rev-vdW-DF2 gives the reaction Rh(EtCp)(CO)2* → Rh(EtCp)(CO)* + CO* on Rh(111) precovered with 10.2 O per nm² (surface cell area 1.57 nm²) a Rh-C separation at the saddle point for the dissociating bond of 3.04 Å, a magnitude of the TS imaginary frequency with the slab atoms held fixed of 41 cm-1, a q_Bader(ads) at the TS of 0.44 e and a ZPE(TS) − ZPE(reactant state) of 0.00 eV.